Calculated properties

## scheelite-type CsTcO4 (space group I41/a)
DD-r2SCANH with spin-orbit coupling results
E$_{g}$^dir − E$_{g}$ (DD-r2SCANH): 0.04 eV